DFT results

[DFT (r2SCAN)] KAuBr6 (P-1), Sr substituting for K, 1 in 4: substitution energy = -1.97 eV
[hybrid DFT (HSE06)] BaInAuGe2 (I4mm), Ga_Ge defect, 1 in 10 (remark: doubtful: it includes the strain energy of another functional's geometry): substitution energy = -0.18 eV
[r²SCAN+D3(BJ)-ATM] In5Ga2As7 (P1), Ge_As defect (site 7 of 7), 1 in 14: substitution energy = 1.35 eV
[vdW-DF3-opt2] MoAl5 (P6322), Be_Al defect (site 1 of 3), 1 in 40 (remark: doubtful: it includes the strain energy of another functional's geometry): substitution energy = 0.89 eV
[DFT-PBEsol] CoPSe (P21/c), S_P defect, 1 in 8: substitution energy = 0.48 eV
[r²SCAN+D3(BJ)] Ga5Al3Se4S4 (P3m1), Te substituting for S (site 1 of 4), 1 in 12: substitution energy = 1.36 eV
[DFT-PBEsol] La2Pd4InSi3 (P-4m2), Pt_Pd defect (site 3 of 3), 1 in 16: substitution energy = -0.46 eV
[DFT (r2SCAN)] Sc3CoAl5 (Amm2), Ir_Co defect, 1 in 4: substitution energy = -1.68 eV
[hybrid DFT (HSE06)] LiH2AsOF6 (Imma), Ag_Li defect, 1 in 4: substitution energy = 3.90 eV
[r²SCAN+SOC] ZrNbAlC (P-3m1), Ge_Al defect, 1 in 8: substitution energy = -0.36 eV
[DFT-PBEsol] AgInSTe (I212121), Pb_In defect, 1 in 8: substitution energy = 0.99 eV
[hybrid DFT (HSE06)] Ra2ScWO6 (Fm-3m), Ta_W defect, 1 in 4 (remark: doubtful: it includes the strain energy of another functional's geometry): substitution energy = -3.86 eV